Calculations on rhombohedral Mg$_4$NiCu$_2$ in R$\bar{3}$m with PBEsol (remark: without LO-TO splitting) yield a highest optical phonon frequency at Γ of 299 1/cm.

Calculations on trigonal K$_3$Cl$_2$I in P$\bar{3}$m1 with PBEsol (remark: without LO-TO splitting) yield a highest optical phonon frequency at Γ of 169 1/cm.

Calculations on tetragonal ScZrRuCo in P4mm with PBEsol (remark: without LO-TO splitting) yield a highest optical phonon frequency at Γ of 306 1/cm.

With PBEsol, we obtain for MgFeIr2 in Fm-3m (remark: without LO-TO splitting) a highest optical phonon frequency at Γ of 361 1/cm.

Calculations on monoclinic CoCu$_5$Al$_4$ in C2/m with PBEsol (remark: without LO-TO splitting) yield a highest optical phonon frequency at Γ of 391 1/cm.

Calculations on SrMgPdSi2 in I-4m2 with PBEsol (remark: without LO-TO splitting) yield a highest optical phonon frequency at Γ of 388 1/cm.

With MACE-MPA-0 (machine-learned potential), we obtain for orthorhombic ordered In$_{0.4}$Al$_{0.6}$P$_{0.6}$As$_{0.4}$ in Imm2 (remark: without LO-TO splitting) a highest optical phonon frequency at Γ of 403 1/cm.

With PBEsol, we obtain for tetragonal CaAgCuSi$_2$ in I$\bar{4}$m2 (remark: without LO-TO splitting) a highest optical phonon frequency at Γ of 441 1/cm.

With PBEsol, we obtain for tetragonal TiCo$_4$Ge$_6$ in I$\bar{4}$2m (remark: without LO-TO splitting) a highest optical phonon frequency at Γ of 353 1/cm.

Calculations on monoclinic HfZrCoAs in P2$_1$/m with PBEsol (remark: without LO-TO splitting) yield a highest optical phonon frequency at Γ of 252 1/cm.

Calculations on tetragonal HfTiMnRh in P4mm with PBEsol (remark: without LO-TO splitting) yield a highest optical phonon frequency at Γ of 322 1/cm.

With SevenNet-l3i5 (machine-learned potential), we obtain for hexagonal VNbCSn in P$\bar{6}$m2 (remark: without LO-TO splitting) a highest optical phonon frequency at Γ of 527 1/cm.

With MACE-MPA-0 (machine-learned potential), we obtain for orthorhombic Ti$_5$NbIr$_6$ in Immm (remark: without LO-TO splitting) a highest optical phonon frequency at Γ of 299 1/cm.

With r2SCAN, we obtain for hexagonal Y$_3$PtAl$_3$Si$_2$ in P$\bar{6}$2m (remark: without LO-TO splitting) a highest optical phonon frequency at Γ of 340 1/cm.

Calculations on tetragonal SrIr$_2$Si$_2$ in P4/nmm with PBEsol (remark: without LO-TO splitting) yield a highest optical phonon frequency at Γ of 402 1/cm.

With MACE-MPA-0 (machine-learned potential), we obtain for orthorhombic MgY$_6$Ru$_5$ in Immm (remark: without LO-TO splitting) a highest optical phonon frequency at Γ of 245 1/cm.